First-principles data

## orthorhombic In$_2$BiPO$_8$ (space group Immm)
AM05 results
remark: doubtful: it includes the strain energy of another functional's geometry
energy of mixing from InBiO4 and InPO4 in the Cmmm structure: 34.87 meV/atom